DFT results

Ni₅Sb₂ (space group C2/m); r²SCAN; average Bader charge of Ni -0.10 e; average Bader charge of Sb 0.24 e
Np₂AcRb₂O₇ (space group P2₁); r2SCAN+U; average Bader charge of Rb 0.85 e; average Bader charge of Ac 2.28 e; average Bader charge of Np 2.55 e; average Bader charge of O -1.30 e
Y5Co2Sb (space group Fmmm); r²SCAN; average Bader charge of Y 1.28 e; average Bader charge of Co -2.10 e; average Bader charge of Sb -2.20 e
K₂RbIBr₄ (space group C2/c); r2SCAN+rVV10; average Bader charge of Rb 0.85 e; average Bader charge of K 0.85 e; average Bader charge of I 0.20 e; average Bader charge of Br -0.69 e
Bi2CuSbS5 (space group Cmc21); r²SCAN; average Bader charge of Bi 1.30 e; average Bader charge of Cu 0.56 e; average Bader charge of Sb 1.23 e; average Bader charge of S -0.88 e
Sn₂Pt₂Mg (space group Pmmn); r²SCAN; average Bader charge of Mg 1.63 e; average Bader charge of Pt -1.45 e; average Bader charge of Sn 0.64 e
V₄O₅F₇ (space group P2₁); r2SCAN+U; average Bader charge of V 2.33 e; average Bader charge of O -0.88 e; average Bader charge of F -0.70 e
Ca₅BC₄Cl₃ (space group Cmcm); r²SCAN; average Bader charge of Ca 1.51 e; average Bader charge of B 1.63 e; average Bader charge of C -1.65 e; average Bader charge of Cl -0.85 e